Computed values

Compound, Space group, System, Functional, Remark, Mean electron mass [electron masses]
Sr4MgSe5, I4/mmm, in the Sr4MgS5 lattice, DFT (PBEsol), -, 0.34
FeSbTe, P2_1/c, "uniaxial [100] strain of +2.25%, laterally clamped", DFT (PBEsol), doubtful, 1.74
MgLa2ZrO6, R-3, biaxially strained by +0.5% in the (0001) plane, DFT (r2SCAN), -, 2.09
Mg4CdZnS6, P2/m, -, TASK, -, 0.38
BiGaSeO6, P312, -, DFT (r2SCAN), -, 0.77
Na2AlH5, P4/mmm, biaxially strained by +2.4% in the (110) plane, AM05, -, 0.43
WMo3Se8, P-6m2, -1% biaxial strain in the (0001) plane, MGGAC, -, 0.57
Ga4As3F3, Cm, -, DFT (LDA), -, 0.06
Cr2S3Se, P3m1, -, r2SCAN+rVV10, doubtful: the gap is so narrow that the bands may be inverted, 1.23
SnGeO4, Cmmm, -, mBJ, -, 0.29
Sr2SnS3, C2/c, -, DFT (r2SCAN), doubtful, 0.40
O2ClF, Cc, -, rev-vdW-DF2, doubtful, 4.23
Sr4Ga6O12S, I-43m, -, mBJ, -, 0.54
Pb3O4, Pbam, -, DFT (r2SCAN), -, 0.55
PN2Cl5, P1, -, PBEsol+D3, doubtful, 3.06
KAgO2, Pmmm, -, TASK, -, 1.06
Li10GeP2S12, P4_2mc, -, DFT (PBEsol), -, 0.45
RuCuC5N6O, I4mm, -, DFT (PBEsol), doubtful, 1.99
Ruddlesden-Popper Sr2SnO4, I4/mmm, under an applied pressure of 1.5 GPa, vdW-DF-cx, -, 0.35
GaCl2, Cm, -, hybrid DFT (HSE06), doubtful, 1.26
HfSn2S5Se, Cm, under an applied pressure of 0.5 GPa, TASK, -, 0.85
Se, C222_1, -1% [010] uniaxial strain, rev-vdW-DF2, -, 0.96
In2Ga5P7, R3m, -, DFT (r2SCAN), -, 0.19
BaHfS4, C2/c, -, DFT (PBEsol), doubtful: two programs disagree under PBEsol, 2.20
SrLiTeF, P4/nmm, -, DFT (LDA), -, 0.38
C3H3BrO2, Cmc21, at 3 GPa, rVV10, doubtful, 2.34
cubic Hf3N4, -, +1.2% [111] uniaxial strain, HISS, -, 0.38
CaSc2SiO6, Cc, on the lattice of CaAl2SiO6, DFT (PBEsol), doubtful, 2.83
Al5B2P2As5, R3m, biaxially strained by +1% in the (0001) plane, DFT (r2SCAN), -, 0.27
LaNiNb2O7F, P4/mmm, -, MS-PBEl, -, 4.38
C14H12Cl6Si2, P-1, biaxially strained by +1.5% in the (001) plane, r2SCAN+D3(BJ), doubtful: two programs disagree under rVV10, 2.43
Ga2AlP3, Cm, under an applied pressure of 4 GPa, DFT (r2SCAN), doubtful, 0.29